* a-HfO₂ slab with 6.7 surface OH per nm², reaction O-H* + Hf(MeCp)2Me(OMe) → O-Hf(MeCp)2(OMe)* + CH4 (Hf(MeCp)2Me(OMe) = methoxo(methyl)bis(methylcyclopentadienyl)hafnium) at a full inhibitor layer of bis(dimethylamino)dimethylsilane (bound by SiMe2(NMe2)2 + H* → SiC4H12N* + C2H7N; 1.7 per nm²), less one molecule per cell,, supercell area of 1.19 nm²: optB88-vdW//r2SCAN+rVV10 (remark: not checked against measurements; a spectator ligand has slipped on or left its metal; one patch of a glass that a learned potential made) ETS relative to the separated reactants 0.05 eV, Ea from the adsorbed state 1.75 eV, increase in TS energy caused by the inhibitor, relative to the uninhibited surface, each at its best site 0.69 eV, final-state energy with products adsorbed, relative to reactants at infinite separation -2.37 eV, overall reaction energy, separated reactants to separated products -2.08 eV